Compound  Symmetry  System  Functional  Result
Li₆Mn₂O₅F₃  #12  -  r2SCAN+U  enthalpy of formation -2.54 eV/atom
As₂O₃ (arsenious oxide)  #9  (0 1 0) slab  r2SCAN+rVV10  IP 6.24 eV
Ba3BiAs  Pnma  -  r2SCAN+rVV10  bulk modulus 27 GPa
HfWRu  #11  -  r²SCAN  cell volume per atom 16.5 Å^3/atom
CuMgFeRuO6  P1  -  r²SCAN  net magnetic moment μ 0.00 μB per atom
Ni12Ga7GeAs4  Pm  (101) surface, no spin  r²SCAN  surface energy γ 1.47 J/m2
LiCuBeSiO4  I-4  -  r2SCAN+rVV10  cell volume per atom 9.1 Å^3/atom
CoMoSe4  Cm  -  r2SCAN+rVV10  volumetric mass density 6.62 g/cm³; cohesive energy per atom 4.12 eV/atom; N(EF) 0.257 per eV per atom
SrFe₂O₃(OH)₂·9H₂O  #2  -  r2SCAN+rVV10  net magnetic moment μ 0.00 μB per atom
InAlNbTe5  P1  -  r2SCAN+rVV10  volumetric mass density 5.57 g/cm³; ΔE vs. competing phases 42 meV per atom; cohesive energy per atom 3.67 eV/atom; N(EF) 0.06 per eV per atom
(112̄0)-oriented Ti₂MoFe₆ surface  #164  -  r²SCAN  E_vac − EF 4.61 eV
Sr₅P₂O₂  #46  -  r2SCAN+rVV10  cell volume per atom 25.7 Å^3/atom